Calculated properties

formula  symmetry  system  method  remark  CBM effective mass [m0]  measured
BaAl2HfO6  P21/m  -  GGA-PBE  -  0.70  -
ordered Mg0.125Zn0.875O  R3m  -0.5% biaxial strain parallel to (10-10)  DFT-LDA  -  0.14  -
ZrTi3O8  P2  +0.8% uniaxial strain along [001]  SCAN  doubtful  4.62  -
Al2B3N3P2  Cm  at 5 GPa  rVV10  -  0.46  -
W2MoO9  Cmmm  -  GGA-PBEsol  doubtful: the gap is so narrow that the bands may be inverted  0.22  -
InGaZnO4  R3m  (0001) biaxial strain, ε∥ = +1.5%, ε⊥ = 0  PBE+D3(BJ)  -  0.17  unstrained InGaZnO4 (amorphous): electron mass 0.34 m_e
LaY2ScO6  P3m1  -  GGA-PBE  -  1.32  -
alpha-quartz SiO2  P3221  -  PBE+D4  doubtful: the differences between the cells may be largely numerical noise or rounding  0.50  SiO2 (amorphous): electron mass 0.5 m_e (film, tunnelling effective mass, thermally grown thin oxide, Fowler-Nordheim tunnelling)
LaScO3  I4/mcm  -  GGA-PBEsol  -  0.80  -
ordered Ga0.2Al0.8P  Cm  +1% biaxial strain parallel to (001)  GGA-PBEsol  -  0.34  -
GeC2O6  C2  -  GGA-PBE  -  0.79  -
Sb2Te3  Pnma  +3% biaxial strain in the (100) plane  PBE+D3(BJ)  doubtful  0.13  -
Zr4N4SO  Cm  -  GGA-PBE  -  0.65  -
ordered Hf0.5Ti0.5O2  Pc  -1.5% uniaxial strain parallel to [001]  GGA-PBEsol  doubtful  2.02  -
HfPtS4  P2/m  -  GGA-PBEsol  doubtful: the k-points may have missed a band edge, or a crossing of bands  0.39  -
Li4TiO4  Cmcm  +1% uniaxial strain parallel to [001]  GLLB-SC  doubtful: the k-points may have missed a band edge, or a crossing of bands  4.88  -
Ge2ZrTiO6  Fm-3m  -  SCAN  -  0.29  -
TiSi2O6  C222  -  GGA-PBEsol  doubtful  3.16  -
ordered Si0.25Ge0.75O2  C2  (010) biaxial strain, ε∥ = -2.4%, ε⊥ = 0  GGA-PBE  -  0.51  -
h-BN  P63/mmc  +2.25% shear deformation between [11-20] and [1-100]  rev-vdW-DF2  -  0.52  -
Ge3HfO8  Immm  +0.75% uniaxial strain along [010]  GLLB-SC  -  0.32  -
ZnCr2O4  I41/amd  +2.25% biaxial strain in the (001) plane  DFT-LDA  -  0.83  -
CaZnAsI  Pmm2  -  PBE+D3(BJ)  -  0.21  -
ZnSiO3  R32  -1% biaxial strain parallel to (0001)  GGA-PBE  -  0.31  -
CdBeSSe  R3m  -  GGA-PBEsol  -  0.15  -
LiH2OCl  Cmcm  in the LiH2OBr lattice  PBEsol+D3  -  0.47  -
ordered GeS0.5Se0.25Te0.25  Pm  +2% biaxial strain parallel to (001)  rSCAN  -  0.25  -
Sc2AlN3  Immm  +1.5% biaxial strain in the (001) plane  GGA-PBEsol  doubtful  0.30  -
GaScO3  Cm  +5.4% shear deformation between [001] and [010]  rev-vdW-DF2  -  0.41  -
ScYGaN3  C2/c  -  r2SCAN meta-GGA  doubtful  0.38  -
Cs3Cl2Br  Immm  -1.2% uniaxial strain parallel to [100]  GGA-PBEsol  -  0.39  -
La3NbO7  Cmcm  -  GGA-PBEsol  doubtful  1.44  -